Computed values

| Crystal | Case | Functional | Remark | Result |
|---|---|---|---|---|
| isolated neutral Tc–Re atom pair | state: lowest found, energy reference: free atoms | scalar-relativistic MP2 | not checked against measurements; lacks spin-orbit coupling, which matters here; less sure, as one determinant describes the pair poorly; far from CCSD(T), as second order isn't enough | interaction energy (1.6 Å apart) 1.135 eV |
| (Ba, Nb) co-doped monoclinic HfO$_{2}$ (P21/c) with 6.25% Ba and 12.5% Nb on the cation sites | 0 GPa, Hf$_{26}$Nb$_{4}$Ba$_{2}$O$_{64}$ quasirandom supercell, single configuration | r2SCAN | not checked against measurements | shortest edge of the pseudocubic cell 5.177 Å; middle edge of the pseudocubic cell 5.195 Å; longest edge of the pseudocubic cell 5.338 Å |
| the reactant complex of the gas-phase oxidative addition TaHCp2 + N2H4 → TaH(NH2)2Cp2 | triplet | PW6B95-D3(BJ)//ωB97X-D3(BJ) | not checked against measurements; strong spin-orbit coupling is left out | enthalpy at 298 K relative to the separated reactants -20.3 kJ/mol |
| amorphous In-Ga-Zn oxide (In:Ga:Zn = 10:1:1) | O atom (bonded to 3 In and 1 Zn; 3.52 Å from the defect) at an O vacancy with one H 2.6 Å away (charge -1; as H on metal; the missing O was bonded to 3 In; the metals nearest to the vacant site are In at 1.9 Å, In at 2.2 Å, In at 2.3 Å, In at 2.9 Å and Zn at 3.2 Å) | LAK on r²SCAN geometries | such values missed their lab check; a learned potential made the glass; it may ionize in a larger cell; metals trap two of the electrons, and in HSE06 such forms are almost never as stable as charge +1 | quadrupole coupling C_Q of ¹⁷O -2.44 MHz |